When CsRbSe5 (Cm) is calculated with r2SCAN + SOC, the valence spin splitting is 0.00 meV, the conduction spin splitting is 11 meV and the conduction spin splitting coefficient α is 0.10 eV Å.
We ran r2SCAN + SOC on Pa2N3H (C2/m) and found that its valence spin splitting is 0.00 meV, its valence spin splitting coefficient α is 0.00 eV Å, its conduction spin splitting is 0.00 meV and its conduction spin splitting coefficient α is 0.00 eV Å.
We ran r2SCAN + SOC on C14H19BrO4 (P21) and found that its valence spin splitting is 0.00 meV and its conduction spin splitting is 0.00 meV.
When K7CaY2B15O30 (R32) is calculated with r2SCAN + SOC, the valence spin splitting is 0.00 meV and the conduction spin splitting is 0.00 meV.
We ran r2SCAN + SOC on BiAuIn4Se8 (R3m) and found that its valence spin splitting is 51 meV and its conduction spin splitting is 5 meV.
We ran r2SCAN + SOC on C6H4BaN2O5 (P-1) and found that its valence spin splitting is 0.00 meV, its valence spin splitting coefficient α is 0.00 eV Å, its conduction spin splitting is 0.00 meV and its conduction spin splitting coefficient α is 0.00 eV Å.
When GaPSeS3 (P1) is calculated with r2SCAN + SOC, the valence spin splitting is 2 meV, the valence spin splitting coefficient α is 0.08 eV Å, the conduction spin splitting is 0.00 meV and the conduction spin splitting coefficient α is 0.06 eV Å.
When Sc2O2S (P-3m1) is calculated with r2SCAN + SOC, the valence spin splitting is 0.00 meV, the valence spin splitting coefficient α is 0.00 eV Å, the conduction spin splitting is 0.00 meV and the conduction spin splitting coefficient α is 0.00 eV Å.